Computed values

- TaFeCoPb in F$\bar{4}$3m, No. 216: PET-OMat-S (machine-learned potential) G$_H$ 67.92 GPa, Young's modulus E in the Hill approximation 180.3 GPa, elastic stiffness c11 252.0 GPa, elastic stiffness c12 135.7 GPa, elastic stiffness c44 75.30 GPa, Poisson's ratio (Voigt–Reuss–Hill average) 0.328
- ZrHfZn in I4mm, No. 107: PET-MAD-S 1.6 (machine-learned potential) G$_H$ 32.07 GPa, Young's modulus E in the Hill approximation 86.71 GPa, elastic stiffness c11 136.1 GPa, elastic stiffness c12 55.62 GPa, elastic stiffness c13 99.15 GPa, elastic stiffness c33 119.4 GPa
- Sc$_3$Ag$_2$Ir in P$\bar{3}$m1, No. 164: PET-OMAD-S (machine-learned potential) G$_H$ 42.56 GPa, Young's modulus E in the Hill approximation 113.4 GPa, maximum zone-centre vibrational frequency of the computational cell 243.3 cm^-1, energy relative to the composition-weighted average of ScIr and ScAg in their Pm$\bar{3}$m forms -20.86 meV atom⁻¹, Poisson's ratio (Voigt–Reuss–Hill average) 0.332, polycrystalline longitudinal elastic wave velocity v$_l$ 4.507 km/s
- Co3AgC in Pm-3m: HSE06 hybrid DFT (remark: doubtful) G$_H$ 88.91 GPa, Young's modulus E in the Hill approximation 226.8 GPa, elastic stiffness c11 314.6 GPa, elastic stiffness c12 95.05 GPa, elastic stiffness c44 77.18 GPa, Poisson's ratio (Voigt–Reuss–Hill average) 0.275
- AlGaPSb in Pmc21: PET-MAD-S 1.6 (machine-learned potential) G$_H$ 37.51 GPa, Young's modulus E in the Hill approximation 93.83 GPa, maximum zone-centre vibrational frequency of the computational cell 423.2 cm^-1, energy relative to the composition-weighted average of Al$_2$PSb and Ga$_2$PSb in their Pmc21 forms 6.279 meV atom⁻¹, Poisson's ratio (Voigt–Reuss–Hill average) 0.251, estimated Vickers hardness (empirical correlation) 5.663 GPa
- V$_6$PdSb in Pm$\bar{3}$, No. 200: MACE-MPA-0 (machine-learned potential) G$_H$ 54.30 GPa, Young's modulus E in the Hill approximation 144.1 GPa, elastic stiffness c11 232.8 GPa, elastic stiffness c12 92.31 GPa, elastic stiffness c44 45.68 GPa, Poisson's ratio (Voigt–Reuss–Hill average) 0.327
- Na$_2$SrPbCl$_6$ in R3, No. 146: MACE-MPA-0 (machine-learned potential) G$_H$ 8.64 GPa, Young's modulus E in the Hill approximation 22.65 GPa, elastic stiffness c11 30.98 GPa, elastic stiffness c12 15.28 GPa, elastic stiffness c13 14.49 GPa, elastic stiffness c33 29.57 GPa
- Cu$_4$Sb in I4/m, No. 87: MACE-MPA-0 (machine-learned potential) G$_H$ 27.20 GPa, Young's modulus E in the Hill approximation 75.23 GPa, elastic stiffness c11 142.9 GPa, elastic stiffness c12 82.94 GPa, elastic stiffness c13 92.45 GPa, elastic stiffness c33 142.9 GPa
- InBiTe$_2$ in R$\bar{3}$m, No. 166: HSE06 hybrid DFT G$_H$ 21.84 GPa, Young's modulus E in the Hill approximation 53.04 GPa, elastic stiffness c11 66.99 GPa, elastic stiffness c12 14.62 GPa, elastic stiffness c13 20.95 GPa, elastic stiffness c33 38.11 GPa
- TaVSi$_2$P$_2$ in P4mm, No. 99: PET-OMat-S (machine-learned potential) G$_H$ 117.8 GPa, Young's modulus E in the Hill approximation 287.4 GPa, elastic stiffness c11 317.5 GPa, elastic stiffness c12 112.8 GPa, elastic stiffness c13 81.62 GPa, elastic stiffness c33 354.6 GPa
- Ag3AuO2 in R-3m: MACE-MPA-0 (machine-learned potential) G$_H$ 5.52 GPa, Young's modulus E in the Hill approximation 16.12 GPa, elastic stiffness c11 75.12 GPa, elastic stiffness c12 67.77 GPa, elastic stiffness c13 58.57 GPa, elastic stiffness c33 89.08 GPa
- Hg$_5$S$_4$Se in Imm2, No. 44: PET-OMat-S (machine-learned potential) G$_H$ 16.49 GPa, Young's modulus E in the Hill approximation 44.33 GPa, Poisson's ratio (Voigt–Reuss–Hill average) 0.344, polycrystalline longitudinal elastic wave velocity v$_l$ 3.092 km/s, polycrystalline transverse sound velocity 1.508 km/s, Debye temperature from elastic constants 166.7 K